Simulation summary

| formula | space group | system | method | remark | result |
|---|---|---|---|---|---|
| CaCl₄CsRb | I4mm, #107 | +1.2% (001) biaxial strain | PET-OMat-S (machine-learned potential) | - | elastic strain energy 1.189 meV/atom; average in-plane stress (tensile positive) 0.431 GPa |
| CInY₃ | Pm3̄m, #221 | - | PET-OMAD-S (machine-learned potential) | - | speed of sound (longitudinal, polycrystalline) 5.332 km s⁻¹; transverse acoustic velocity vT in polycrystalline form 3.304 km s⁻¹; Debye characteristic temperature from elastic data 381.2 K |
| Mo₂Ta₂W₃ | R3̄m, #166 | - | DFT-HSE06 | - | ΔHf -0.14 eV per atom |
| N₂Sc₃ | R3̄m, #166 | - | HISS | without LO-TO splitting | highest optical phonon frequency at Γ 560 cm⁻¹ |
| Ga₂In | I4/mmm, #139 | - | AM05 | - | ΔHf 0.02 eV per atom |
| Co₄SnZr | F4̄3m, #216 | - | DFT-PBEsol | - | ΔHf -0.25 eV per atom |
| HfCuNi3Zn | R3m | - | DFT-HSE06 | - | lowest ω_opt(Γ) (< 0 if imaginary) 84.52 cm⁻¹ |
| CuO₂Rb₅Te | P4/mmm, #123 | - | HISS | without LO-TO splitting | highest optical phonon frequency at Γ 635 cm⁻¹ |
| BrCsIK | R3m, #160 | - | DFT-r2SCAN | without LO-TO splitting | highest optical phonon frequency at Γ 112 cm⁻¹ |
| Sn4S5 | I4/m | -1.2% biaxial strain in the (110) plane | DFT-r2SCAN | - | mean atomic volume 24.2 A^3/atom |
| BaMg2AgZn | I4mm | - | DFT-PBEsol | - | resistivity ρ at 300 K 20.4 μΩ·cm |
| Hf₃SeTe₂ | R32, #155 | - | DFT-HSE06 | - | lowest ω_opt(Γ) (< 0 if imaginary) 95.37 cm⁻¹ |
| Ag₂Pd₃PtS₆ | P3̄m1, #164 | 16 GPa | DFT-HSE06 | - | a 6.747 Å; length of lattice vector c 4.847 Å; mass per unit volume 8.016 g cm⁻³; mean nearest-neighbour (NN) spacing 2.341 Å; d_min(S–first shell) 2.283 Å; distance from sulfur to the furthest atom in its first coordination sphere 2.342 Å |
| GeIn₂SnTe₆ | P31m, #157 | - | HSE06+D3(BJ) | - | hole conductivity effective mass (directional harmonic mean) 0.357 m_e; arithmetic mean of the Voigt and Reuss shear moduli 17.83 GPa; VRH Young's modulus 45.54 GPa; ω_max(Γ) of the simulation cell 265.1 cm⁻¹; excess enthalpy over a mechanical mixture of P3̄1m InGeTe₃ and P3̄1m InSnTe₃ 2.512 meV/atom; Poisson's ratio νH in the Hill approximation 0.277 |
| CdHg₂Se₃ | P3m1, #156 | - | PET-OMAD-S (machine-learned potential) | - | mean atomic volume 28.6 A^3/atom |
| Ag₃As₂O₈Sc | C2/m, #12 | [010] axis strained uniaxially by +1% | TM | - | mean atomic volume 13.4 A^3/atom |